Formula, System, Method, Remark, Result
reaction CH3C(CH2)CHC(CH3)CH2O* → dmpd* + O* on Ru(10-11), "dmpd: 2,4-dimethylpentadienyl", r2SCAN+rVV10//rev-vdW-DF2, the same calculation in rev-vdW-DF2 missed its lab check, activation barrier from the adsorbed reactant 0.75 eV
reaction Mo((CH3)3CN)2(CH3NCH2)(N(CH3)2)* → Mo((CH3)3CN)2(N(CH3)2)* + CH3NCH2* on Si-terminated hexagonal MoSi2(10-11), -, optB88-vdW//rev-vdW-DF2, "the same calculation in rev-vdW-DF2 missed its lab check; only an estimate, as no saddle converged", activation barrier from the adsorbed reactant 0.81 eV
CH3CHCHC* dissociation to CH2CHCHC* + H* at the (110) surface of molybdenum, -, r2SCAN+rVV10//rev-vdW-DF2, the same calculation in rev-vdW-DF2 missed its lab check, activation barrier from the adsorbed reactant 0.51 eV
reaction Ti(N(CH3)2)2* → Ti(N(CH3)2)* + N(CH3)2* on Si/Ti-terminated C54-TiSi2(131) (axes a < b < c), -, rev-vdW-DF2, this method missed its lab check, activation barrier from the adsorbed reactant 1.71 eV
Ti(NH2)Cl3* → Ti(NH2)Cl2* + Cl* on N/Ti-terminated TiN(100), -, RPBE//rev-vdW-DF2, -, activation barrier from the adsorbed reactant 1.06 eV
PH3* dissociation to PH2* + H* at the (211) surface of rhodium, -, RPBE//rev-vdW-DF2, the saddle is mainly another motion than the bond's breaking, activation barrier from the adsorbed reactant 0.33 eV; energy of the transition state relative to the gas-phase reactant -0.83 eV
the reaction NO* → N* + O* on Ir(111) precovered with 9.7 O per nm², 1.03 nm² cell, rev-vdW-DF2, "this method missed its lab check on clean surfaces' barriers; the layer rearranges into a higher form than its reference, and a lower one may exist; the barrier may be too high, as the path starts above the reactants' lowest state; the search may have missed a lower arrangement of the layer", activation barrier from the adsorbed reactant 2.23 eV; reverse activation barrier from the separately adsorbed products 1.32 eV
"SiF3N(CH3)2_ad → SiF2N(CH3)2_ad + F_ad on RhSi(011) (MnP-type, Si-terminated, axes b < a < c)", -, optB88-vdW//rev-vdW-DF2, the same calculation in rev-vdW-DF2 missed its lab check; the saddle is mainly another motion than the bond's breaking, activation barrier from the adsorbed reactant 0.28 eV; energy of the transition state relative to the gas-phase reactant -0.68 eV
the reaction CH3C* → CH3* + C* on Si-terminated NbSi2(10-12), -, optB88-vdW//rev-vdW-DF2, the same calculation in rev-vdW-DF2 missed its lab check; the surface itself rearranges, activation barrier from the adsorbed reactant 2.14 eV
the reaction CH2CHCH* → CHCHCH* + H* on Al-terminated θ-CuAl2(001), -, r2SCAN+rVV10//rev-vdW-DF2, the same calculation in rev-vdW-DF2 missed its lab check, activation barrier from the adsorbed reactant 1.36 eV
dissociation of Al(Me-amd)I* into Al(Me-amd)* and I* on Al/Sc-terminated Al3Sc(111), "Me-amd: N,N'-dimethylacetamidinate", rev-vdW-DF2, this method missed its lab check, activation barrier from the adsorbed reactant 0.15 eV
the reaction MoO(HCl)(NH)* → MoO(NH)* + HCl* on Mo/N-terminated β-Mo2N(001), -, RPBE//rev-vdW-DF2, "the barrier may be far too high, as the path may not begin at the reactant's lowest pose; only an estimate, as no saddle converged", activation barrier from the adsorbed reactant 0.94 eV